r²SCAN+rVV10 with HSE06 band edges predicts that a cubic La2O3 (110)/cubic GaP (110) stack has a valence offset (film less substrate) of -2.54 eV and a conduction offset (film less substrate) of 0.158 eV.
r2SCAN predicts that ThAl (#63) has a density of 7.96 g/cm³, an energy above competing phases of 17 meV/atom, a cohesive energy of 5.13 eV/atom and a states at Fermi level of 0.83 per eV per atom. As measured, ThAl (Cmcm) has a density of 8.111 g/cm³ (X-ray density).